DFT results

[PET-OMat-S (machine-learned potential)] β-MnAu: average volume per atom = 16.6 Å3/atom
[PET-MAD-S 1.6 (machine-learned potential)] monoclinic Cs₂BiSbTe₄ in C2/m, no. 12: average volume per atom = 40.8 Å3/atom
[DFT-PBE] orthorhombic HfV₃S₄O₄ in Cmmm, no. 65: average volume per atom = 14.2 Å3/atom
[rVV10] tetragonal ZnGeO₂ in P4/nmm, no. 129: average volume per atom = 15.4 Å3/atom